| Crystal | Symmetry | System | Method | Remark | ²⁷Al CQ [MHz] | N↑ − N↓ in the atom's Voronoi cell [electrons] |
|---|---|---|---|---|---|---|
| θ-Al2O3 | C2/m | vacancy of Al next to a vacancy of O, charge +2, spin 3/2, on the Al site with 4 O at a mean 1.77 Å and the O site with 3 Al at a mean 1.83 Å, about Cs symmetry, nucleus: Al with 4 O at 1.76 to 1.79 Å, 5.98 Å from the atom with the most spin, mean of 2 alike | PBEsol on HSE06 geometries | the ground state is unsure | -6.72 | -0.001 |